MnPdTe in R3m, rhombohedral
functional: HSE12s
maximum site-projected spin moment: 4.617 μB

(001)-oriented Fe4Sn6Y surface in I-42m, tetragonal, 9.4 Å film
functional: DFT-r2SCAN
average nearest-neighbor distance: 2.602 Å
geometric slab thickness excluding atomic radii: 9.286 Å
shortest interatomic distance d_min: 2.381 Å

VCo2NiSi5 in P3m1, Ge substituting for Si (site 1 of 5), 1 in 20
functional: DFT-PBEsol
ΔE_sub: 0.7 eV

Sc2TeS in R3m, (11-20) surface, 5.6 Å film
functional: v2-sregTM
calculated band-gap energy: 0.0 eV